Computed values

r2SCAN+rVV10 run on bare bixbyite In2O3(111), Cl atom (bonded to 2 In of the surface) of reacted ZrCl4 (split into Cl3Zr (on In and O) and Cl (on In)), coverage 0.56 per nm² (remark: other products may be lower) finished: min. Cl-In bond length (to surface) = 2.67 Å, longest adsorbate–surface Cl–In bond = 2.82 Å, vertical distance above the highest heavy atom of the adsorbate-free surface = 0.8 Å